First-principles data

| formula | space group | case | theory | remark | result |
|---|---|---|---|---|---|
| surface reaction CH3NH2_ads → CH2NH2_ads + H_ads on single-crystal Ru(10-11) | - | - | rev-vdW-DF2 | - | breaking C-H bond distance at the TS 1.48 Å; ν_imag of the transition state (magnitude, slab frozen) 986 cm-1; net atomic Bader charges summed over the adsorbate in the transition state -0.01 e; ZPE correction to Ea,fwd -0.16 eV |
| α-Al2O3 | - | F–H defect pair (F_{O}–H_{i}), charge +1, spin 1/2, about C1 symmetry, nucleus: Al with 5 O at 1.86 to 1.95 Å, 1 H at 1.93 Å and 1 F at 2.03 Å, 1.93 Å from the atom with the most spin | PBEsol on HSE06 geometries | this charge is never the stable one; the isotropic part lacks core polarization | ²⁷Al isotropic hyperfine coupling constant -5.09 MHz; axial hyperfine coupling constant b of ²⁷Al with A∥ = a + 2b 4.20 MHz |
| [Ga(CH4N2S)(H2O)5]³⁺ complex in water | - | octahedral, singlet, ligand bound by 1 S; ligand, in any protonation state: thiourea | ωB97M-V/SMD//B3LYP-D4 with no outer waters | - | HOMO energy level (E_HOMO) -10.059 eV; LUMO energy level (E_LUMO, potentially a diffuse state) 0.044 eV; continuum solvation free energy ΔG_solv -1843.4 kJ mol⁻¹; electric dipole moment with respect to the center of mass 13.52 D |
| InGaZnO4 | P2/m | Al on Zn's site next to interstitial O, Ga and Zn ordered in rows, charge +1, on the O site with 2 Ga at 1.89 to 1.90 Å and 2 Zn at 1.99 to 2.34 Å | r2SCAN | - | QTAIM charge of a single Ga atom 3.4 Å away from the defect centre 1.93 e; QTAIM charge of a single O atom 3.4 Å away from the defect centre -1.29 e; QTAIM charge of a single O atom 3.6 Å away from the defect centre -1.29 e; QTAIM charge of a single O atom 4.0 Å away from the defect centre -1.30 e |
| aqueous cleavage of the Si-O bond of SiH-O at a corner of the cage Si4O6, whose other corners bear H (a cluster model of hydrogen silsesquioxane) by H3PO4 | - | 3 additional explicit water molecules, 1 M etchant, associative mechanism | LC-ωPBE-D3(BJ)/SMD//B3LYP-D4 | this method missed its lab check; in ωB97M-V/SMD it lies below a neighboring minimum, so is no barrier from that side | first transition-state free energy referenced to the reactants at infinite separation (silicon–oxygen bond formation, 25 °C) 33.1 kJ mol⁻¹ |
| a 6-layer stack of WS2 in AbA BcB AbA BcB AbA BcB stacking | - | sites lettered from the bottom, anions in capitals | rev-vdW-DF2 | not checked against measurements | interlayer distance between the facing atomic planes of layers 1 and 2 from the bottom 3.051 Å; interlayer distance between the facing atomic planes of layers 2 and 3 from the bottom 3.051 Å; interlayer distance between the facing atomic planes of layers 3 and 4 from the bottom 3.051 Å; interlayer distance between the facing atomic planes of layers 4 and 5 from the bottom 3.051 Å; interlayer distance between the facing atomic planes of layers 5 and 6 from the bottom 3.052 Å |
| Pd2Si | P-62m | bound O–vacancy pair, with the vacancy on the Si site,, the lowest of the inequivalent Si sites, O next to 1 Si, host Si displaced off the lattice sites | r2SCAN | - | d_min(O-Si) 1.67 Å; d(O–V_Si) with the vacancy at the nearest ideal Si site 0.67 Å |
| formation of cyclo[C(CHCH3)CHCHCHCH]* and OH* from adsorbed ethylcyclopentadienyl and O* on Co(0001) | - | - | rev-vdW-DF2 | - | breaking C-H bond distance at the TS 1.49 Å; transition-state H–O distance for the bond being formed 1.22 Å; ν_imag of the transition state (magnitude, slab frozen) 1460 cm-1; net atomic Bader charges summed over the adsorbate in the transition state -1.31 e; ZPE correction to Ea,fwd -0.18 eV |
| SiCl4* on m-HfO2(001) fluorinated with 7.6 bridging F per nm² | - | molecularly adsorbed at 0.95 per nm² | HSE06-D3//r2SCAN+rVV10 | not checked against measurements; one of several forms of this termination; the surface is metastable, as it has a lower form; at best metastable, as a reacted form is lower in r2SCAN+rVV10 | adsorption energy E_ads (negative = exothermic) -0.69 eV |
| substrate-free ZrO2 film 8 cation layers thick, cut parallel to the (010) plane of the antipolar Pbca crystal | - | hkl relative to a 10.1 Å × 5.3 Å × 5.1 Å cell, unpassivated | r2SCAN+rVV10 | not checked against measurements | bond length averaged over cation layer 1 as counted from each of the two surfaces 2.061 Å; bond length averaged over cation layer 2 as counted from each of the two surfaces 2.141 Å; bond length averaged over cation layer 3 as counted from each of the two surfaces 2.149 Å; bond length averaged over cation layer 4 as counted from each of the two surfaces 2.150 Å |
| Si(100)-(2×1) passivated with one Cl per dimer atom (two per dimer) | - | etch step (*Si)2(*SiCl)GeCl + Cl2(g) → (*Si)2GeCl2 + *SiCl2 (Cl2 breaking the Ge-Si dimer bond; Ge in place of the reacting Si atom), cell area 1.18 nm² | HSE06-D3(BJ)//r2SCAN+rVV10 with a ωB97M-V cluster correction | not checked against measurements | reactant adsorption energy before reaction (negative means binding) -0.19 eV; reaction energy with the separated reactants as the zero of energy -1.42 eV |
| near-interface oxygen vacancy in a-ZrO2/a-Al2O3 | - | d = 4.2 Å from interface 2 into a-Al2O3, local coordination 3 × Al | r2SCAN | one site in one model; includes a wider rearrangement of the stack; a lower structure may be missing; the same calculation in HSE06 missed its lab check | effective correlation energy U_eff at charge state +1 -1.69 eV |
| pristine Cu(111) | - | inhibitor layer of thiophene (bound by thiophene → C4H3S* + ½ H2), supercell area of 1.48 nm² | rev-vdW-DF2//r2SCAN+rVV10 | r2SCAN+rVV10 missed its lab check on layers' densities and losses | reaction energy per additional molecule on increasing the coverage from 0 to 0.7 nm⁻² 0.07 eV; reaction energy per additional molecule on increasing the coverage from 0.7 to 1.3 nm⁻² -0.01 eV; reaction energy per additional molecule on increasing the coverage from 1.3 to 2 nm⁻² -0.07 eV; reaction energy per additional molecule on increasing the coverage from 2 to 2.7 nm⁻² 0.00 eV; reaction energy per additional molecule on increasing the coverage from 2.7 to 3.4 nm⁻² -0.01 eV; reaction energy per additional molecule on increasing the coverage from 3.4 to 4 nm⁻² 0.01 eV |
| clean TiN(100) surface | - | reaction Ru(chd)(CO)3 → Ru(chd)(CO)2* + CO* (Ru(chd)(CO)3 = tricarbonyl(1,3-cyclohexadiene)ruthenium) at a full inhibitor layer of acetic acid (bound by AcOH → C2H3O2* + ½ H2; 5.6 per nm²), less one molecule per cell,, supercell area of 1.78 nm² | optB88-vdW//r2SCAN+rVV10 | not checked against measurements; from a constrained structure, not a true saddle | apparent barrier (transition state vs. separated reactants) 0.08 eV; activation barrier relative to the adsorbed state 1.48 eV; increase in TS energy caused by the inhibitor, relative to the uninhibited surface, each at its best site 0.82 eV |
| bare Mo(110) | - | reaction InMe3 → InMe2* + Me* (InMe3 = trimethylindium) at a full inhibitor layer of butanethiol (bound by BuSH → C4H9S* + ½ H2; 5.9 per nm²), 1.54 nm² cell | r2SCAN+rVV10 | not checked against measurements; the inhibitors move aside, over an unknown barrier | energy change of reaction from isolated reactants to adsorbed products 1.11 eV |
| OH⁻ attack on cluster-modeled low-k organosilicate (Si(OSiH3)2(CH3)-OSiH3) in water with Si-O bond rupture | - | 3 additional explicit water molecules, 1 M etchant, associative mechanism | DLPNO-CCSD(T)/CBS//B3LYP-D4 plus ωB97M-V/SMD solvation | this method missed its lab check; the change with temperature is unreliable | log10 of the Eyring rate constant per bond (s⁻¹) at 80 °C and 1 M etchant 1.6 |